DFT results

[MS1] orthorhombic AlScTe3 [Pmm2, No. 25], m/n superlattice, m = 2, n = 2: hole mass (harmonic mean over directions) = 0.827 m_e
[r2SCAN] monoclinic MgSrBa2S4 [P2/m, No. 10]: hole mass (harmonic mean over directions) = 0.582 m_e
[r2SCAN] monoclinic CuLiBa2As2 [C2/m, No. 12], m/n superlattice, m = 1, n = 1: hole mass (harmonic mean over directions) = 0.427 m_e
[WC+SOC] 3C-GeC: hole mass (harmonic mean over directions) = 0.338 m_e
[PBEsol] orthorhombic Ir2TaScSb2 [Pmn21, No. 31] (remark: doubtful: the result may have an error that comes from the set-up or the analysis): hole mass (harmonic mean over directions) = 0.713 m_e
[r2SCAN] Cu2InAlS2Te2 [P1]: hole mass (harmonic mean over directions) = 0.376 m_e
[HSE06] monoclinic Au2Cs2TeSe [C2/m, No. 12], m/n superlattice, m = 2, n = 2: hole mass (harmonic mean over directions) = 0.755 m_e
[r2SCAN] orthorhombic PbSnSb2O4ICl [Amm2, No. 38], m/n superlattice, m = 1, n = 1: hole mass (harmonic mean over directions) = 1.268 m_e
[PBEsol] Ag2SiSTe2 [Cmc21]: hole mass (harmonic mean over directions) = 0.533 m_e
[PBEsol] trigonal InGdO3 [P3m1, No. 156], m/n superlattice, m = 1, n = 1 (remark: doubtful): hole mass (harmonic mean over directions) = 0.950 m_e
[mBJ] hexagonal LiBC [P63/mmc, No. 194]: hole mass (harmonic mean over directions) = 0.932 m_e
[PBEsol] monoclinic Sn4Ca2Se3S3 [P2/m, No. 10], m/n superlattice, m = 1, n = 1 (remark: doubtful: the gap is so narrow that the bands may be inverted): hole mass (harmonic mean over directions) = 0.150 m_e
[PBEsol] tetragonal GaAlAg2S4 [I-4, No. 82], m/n superlattice, m = 1, n = 1: hole mass (harmonic mean over directions) = 0.526 m_e
[WC] orthorhombic GaAlMgSe4 [P222, No. 16], m/n superlattice, m = 1, n = 1 (remark: doubtful): hole mass (harmonic mean over directions) = 1.199 m_e
[PBEsol] Ca2CdZnS4 [Pmm2]: hole mass (harmonic mean over directions) = 1.491 m_e
[r2SCAN] orthorhombic RbKBr2F2 [Cmmm, No. 65], m/n superlattice, m = 1, n = 1: hole mass (harmonic mean over directions) = 2.077 m_e
[PBEsol] monoclinic Sn2Ge2SeSTe2 [Pm, No. 6], m/n superlattice, m = 1, n = 1 (remark: doubtful): hole mass (harmonic mean over directions) = 0.127 m_e
[PBEsol] monoclinic V2GaInO8 [P2, No. 3], m/n superlattice, m = 1, n = 1: hole mass (harmonic mean over directions) = 1.105 m_e
[LDA] LiCuSiS3 [P1], 1 + 1 superlattice (remark: doubtful): hole mass (harmonic mean over directions) = 0.703 m_e
[HSE06] monoclinic AuAgSr2Ba2O4F2 [C2/m, No. 12], m/n superlattice, m = 4, n = 4: hole mass (harmonic mean over directions) = 8.212 m_e
[PBEsol] LiCuAl2Se2S2 [P-4], 2 + 2 superlattice (remark: doubtful): hole mass (harmonic mean over directions) = 1.133 m_e
[WC] tetragonal Al2MgSe4 [P-42m, No. 111] (remark: doubtful): hole mass (harmonic mean over directions) = 0.860 m_e
[r²SCAN+rVV10] VIrNiSi3 [R3m] (remark: doubtful: the gap is so narrow that the bands may be inverted): hole mass (harmonic mean over directions) = 2.631 m_e
[PBEsol] orthorhombic SnGeSe4 [P2221, No. 17], m/n superlattice, m = 2, n = 2: hole mass (harmonic mean over directions) = 0.372 m_e, shear modulus (Hill average) = 8.47 GPa, Young's modulus (Hill average) = 21.46 GPa, median energy of the optical transitions = 4.201 eV, Poisson's ratio (Hill average) = 0.268, longitudinal speed of sound in a polycrystal = 2.334 km/s